Simulation summary

compound; symmetry; case; theory; remark; result
MgScZr2; Pmm2; -; LDA; -; "density of states within about 0.2 eV of the Fermi level 1.030 states/eV per atom; mean Fermi velocity 2.269 10⁵ m/s"
CrRh2(101) surface; I4/mmm; 12.9 Å thick film; PBEsol; -; density of states within about 0.2 eV of the Fermi level 1.061 states/eV per atom
Mn3Ga4(10-11) surface; R-3m; 10.6 Å thick film; r2SCAN; -; "density of states within about 0.2 eV of the Fermi level 0.486 states/eV per atom; spin polarisation near the Fermi level -25.73 %; largest spin moment on one atom 4.001 μB"
Cd4SnSe5; I4/mmm; -; HSE06; -; density of states within about 0.2 eV of the Fermi level 0.091 states/eV per atom
TiCoAl2(11-20) surface; R-3m; 6.9 Å thick film; r2SCAN+rVV10; -; "density of states within about 0.2 eV of the Fermi level 0.689 states/eV per atom; spin polarisation near the Fermi level -11.94 %; largest spin moment on one atom 1.705 μB"
BaCu2Ga5(010) surface; Immm; 17.7 Å thick film; r2SCAN; -; density of states within about 0.2 eV of the Fermi level 0.309 states/eV per atom
Co2Ni2GeSi3; Fmm2; (110) surface, 11.0 Å film; HISS; -; "density of states within about 0.2 eV of the Fermi level 0.124 states/eV per atom; largest spin moment on one atom 1.658 μB"
IrGaGe2(110) surface; Cmcm; 3.6 Å thick film; r2SCAN+SOC; doubtful; density of states within about 0.2 eV of the Fermi level 0.343 states/eV per atom
AgCu9; P4/m; (101) surface, 12.2 Å film; PBEsol+D3; doubtful; density of states within about 0.2 eV of the Fermi level 0.289 states/eV per atom
Sc2PdCu; P4/mmm; (110) surface, 9.2 Å film; MS-B86bl; doubtful; density of states within about 0.2 eV of the Fermi level 0.740 states/eV per atom
Fe2Co3Pt4; C2/m; -; r2SCAN; -; "density of states within about 0.2 eV of the Fermi level 0.521 states/eV per atom; spin polarisation near the Fermi level -53.52 %; largest spin moment on one atom 3.327 μB"
La3AgAl3Ge2; P-62m; -; LDA; -; density of states within about 0.2 eV of the Fermi level 0.464 states/eV per atom
LiFeN(100) surface; Pmn21; 7.1 Å thick film; LDA; -; "density of states within about 0.2 eV of the Fermi level 0.531 states/eV per atom; spin polarisation near the Fermi level -45.02 %; largest spin moment on one atom 1.968 μB"
Zr5In; Cmmm; (100) surface, 4.4 Å film; r2SCAN; -; density of states within about 0.2 eV of the Fermi level 1.322 states/eV per atom
B2 UAs(110) surface; -; 14.6 Å thick film; MS1; -; "density of states within about 0.2 eV of the Fermi level 2.200 states/eV per atom; spin polarisation near the Fermi level 90.11 %; largest spin moment on one atom 2.673 μB"
ScSnO2(11-20) surface; R-3m; 8.0 Å thick film; r2SCAN; -; density of states within about 0.2 eV of the Fermi level 0.060 states/eV per atom
Ca3Mg2In3(010) surface; Immm; 7.4 Å thick film; PBEsol; doubtful; density of states within about 0.2 eV of the Fermi level 0.832 states/eV per atom
HfZrGa2(100) surface; I-4m2; 9.6 Å thick film; HSE06; -; density of states within about 0.2 eV of the Fermi level 0.563 states/eV per atom
Pd6AuSb2; C2/m; -; mBEEF; -; density of states within about 0.2 eV of the Fermi level 0.432 states/eV per atom
Sr2AlO4; I4/mmm; -; HSE06; -; density of states within about 0.2 eV of the Fermi level 0.811 states/eV per atom
LaPdMnGe2; I-4m2; (100) surface, 8.5 Å film; HSE06; -; "density of states within about 0.2 eV of the Fermi level 0.334 states/eV per atom; spin polarisation near the Fermi level 51.60 %; largest spin moment on one atom 4.162 μB"
YPt3P(100) surface; I4mm; 7.9 Å thick film; MS1; -; density of states within about 0.2 eV of the Fermi level 0.527 states/eV per atom
HfZrTiTe6; Cm; -; HSE06+D3(BJ); -; density of states within about 0.2 eV of the Fermi level 0.187 states/eV per atom
Hf4FeSi(110) surface; P4/mcc; 9.0 Å thick film; HSE12s; -; density of states within about 0.2 eV of the Fermi level 0.705 states/eV per atom